| crystal | system | method | remark | result |
|---|---|---|---|---|
| isolated neutral F–Tc atom pair | collision: head-on, energy: CM frame, electronic state: lowest found | scalar-relativistic r²SCAN | not checked against measurements; r2SCAN's free Tc atom has a configuration that isn't the lowest in CCSD(T) | turning-point distance for a collision energy of 1 eV 1.417 Å; turning-point distance for a collision energy of 3 eV 1.369 Å; turning-point distance for a collision energy of 10 eV 1.255 Å; turning-point distance for a collision energy of 30 eV 1.075 Å; turning-point distance for a collision energy of 100 eV 0.849 Å |
| isolated neutral Na–Sn atom pair | collision: head-on, energy: CM frame, electronic state: lowest found | scalar-relativistic ωB97M-V | not checked against measurements | turning-point distance for a collision energy of 1000 eV 0.511 Å; turning-point distance for a collision energy of 3000 eV 0.3409 Å |
| an isolated pair of neutral Rb and Xe atoms | lowest electronic state found, head-on collision, by centre-of-mass energy | scalar-relativistic r²SCAN | not checked against measurements | turning-point distance for a collision energy of 1000 eV 0.701 Å; turning-point distance for a collision energy of 3000 eV 0.492 Å |
| isolated neutral Rb–Ag atom pair | collision: head-on, energy: CM frame, electronic state: lowest found | scalar-relativistic ωB97M-V | not checked against measurements | turning-point distance for a collision energy of 1 eV 2.154 Å; turning-point distance for a collision energy of 3 eV 1.979 Å; turning-point distance for a collision energy of 10 eV 1.710 Å; turning-point distance for a collision energy of 30 eV 1.442 Å; turning-point distance for a collision energy of 100 eV 1.153 Å; turning-point distance for a collision energy of 300 eV 0.915 Å |
| isolated neutral Ru–Ba atom pair | collision: head-on, energy: CM frame, electronic state: lowest found | scalar-relativistic r²SCAN | not checked against measurements | turning-point distance for a collision energy of 1000 eV 0.717 Å; turning-point distance for a collision energy of 3000 eV 0.519 Å |
| an isolated pair of neutral Cl and Nb atoms | lowest electronic state found, head-on collision, by centre-of-mass energy | scalar-relativistic PBE0 | not checked against measurements | turning-point distance for a collision energy of 1 eV 1.720 Å; turning-point distance for a collision energy of 3 eV 1.657 Å; turning-point distance for a collision energy of 10 eV 1.511 Å; turning-point distance for a collision energy of 30 eV 1.306 Å; turning-point distance for a collision energy of 100 eV 1.038 Å; turning-point distance for a collision energy of 300 eV 0.794 Å |
| isolated neutral Ni–Sn atom pair | collision: head-on, energy: CM frame, electronic state: lowest found | scalar-relativistic Hartree-Fock | not checked against measurements | turning-point distance for a collision energy of 1 eV 2.170 Å; turning-point distance for a collision energy of 3 eV 1.968 Å; turning-point distance for a collision energy of 10 eV 1.657 Å; turning-point distance for a collision energy of 30 eV 1.389 Å; turning-point distance for a collision energy of 100 eV 1.108 Å; turning-point distance for a collision energy of 300 eV 0.863 Å |
| single gas-phase pair of neutral S atoms | collision: head-on, energy: CM frame, electronic state: lowest found | scalar-relativistic MP2 | not checked against measurements | turning-point distance for a collision energy of 1 eV 1.481 Å; turning-point distance for a collision energy of 3 eV 1.435 Å; turning-point distance for a collision energy of 10 eV 1.326 Å; turning-point distance for a collision energy of 30 eV 1.163 Å; turning-point distance for a collision energy of 100 eV 0.918 Å; turning-point distance for a collision energy of 300 eV 0.651 Å |
| isolated neutral V–Ir atom pair | collision: head-on, energy: CM frame, electronic state: lowest found | scalar-relativistic MP2 | not checked against measurements; lacks spin-orbit coupling, which matters here | turning-point distance for a collision energy of 100 eV 1.047 Å |
| isolated neutral Al–Rb atom pair | collision: head-on, energy: CM frame, electronic state: lowest found | scalar-relativistic Hartree-Fock | not checked against measurements | turning-point distance for a collision energy of 1000 eV 0.503 Å; turning-point distance for a collision energy of 3000 eV 0.327 Å |
| isolated neutral K–Cu atom pair | collision: head-on, energy: CM frame, electronic state: lowest found | scalar-relativistic MP2 | not checked against measurements | turning-point distance for a collision energy of 1000 eV 0.508 Å; turning-point distance for a collision energy of 3000 eV 0.3385 Å |
| isolated neutral Mg–Ag atom pair | collision: head-on, energy: CM frame, electronic state: lowest found | scalar-relativistic Hartree-Fock | not checked against measurements | turning-point distance for a collision energy of 1000 eV 0.514 Å; turning-point distance for a collision energy of 3000 eV 0.3441 Å |